compound  case  method  remark  result
the reaction CH3CH2OH* → CH2CH2OH* + H* on Ru(0001) precovered with 0.6 cymene per nm²  1.59 nm² cell, cymene: p-cymene  r2SCAN+rVV10//rev-vdW-DF2  the same calculation in rev-vdW-DF2 missed its lab check on clean surfaces' barriers  activation energy from the adsorbed reactant 0.66 eV; reverse activation barrier from the separately adsorbed products 0.86 eV
decomposition of surface-bound HCOOH to surface-bound CHOH and O on Rh(211) with 2.8 coadsorbed CH$_{2}$CHCH$_{2}$ per nm²  lateral cell area: 1.07 nm²  optB88-vdW//rev-vdW-DF2  the same calculation in rev-vdW-DF2 missed its lab check on clean surfaces' barriers; the barrier may be too high, as the path starts above the reactants' lowest state; the layer rearranges into a higher form than its reference, and a lower one may exist  activation energy from the adsorbed reactant 1.16 eV; saddle-point energy with respect to the gaseous reactant 0.51 eV; ΔΔE_TS (covered − clean, each vs. gas phase) 0.63 eV